Calculated properties

GGA-PBEsol predicts that Mg2CdZnS4 (space group Pm) has a mean distance from the S site to its 4 nearest neighbours of 2.436 Å.
GGA-PBEsol gives CdHg₂Zn₃S₆ (space group Cm, No. 8) a mean distance from the S site to its 4 nearest neighbours of 2.435 Å.